Calculated properties

r2SCAN predicts that La4Zn3Si5 (space group P-6m2) has an average Bader charge of La of 1.46 e, an average Bader charge of Zn of -0.40 e and an average Bader charge of Si of -0.92 e.
r2SCAN predicts that orthorhombic Ti3Mo2Si3 (space group Amm2, No. 38) has an average Bader charge of Ti of 1.20 e, an average Bader charge of Mo of 0.10 e and an average Bader charge of Si of -1.26 e.